With r2SCAN, we obtain for an In atom (bonded to 6 O; to 5 O without the defect; 2.53 Å from the defect) at interstitial H (charge -1; as a hydroxyl; nearest metals In at 2.4 Å, In at 2.5 Å, Zn at 2.6 Å, Zn at 2.8 Å and Ga at 3.1 Å) in low-density amorphous InGaZnO4 (5.24 g/cm³) (remark: not checked against measurements; a learned potential made the glass; metals trap two of the electrons, and in HSE06 such forms are almost never as stable as charge +1; includes a lasting rearrangement of the glass; without the cell's charged background, about 0.2 eV higher per unit of positive charge; with the core hole its sign may differ) an initial-state chemical shift of the In 1s binding energy from its mean in the defect-free film of -0.13 eV and an initial-state ΔBE(In 1s) vs. the same atom without the defect of -0.20 eV.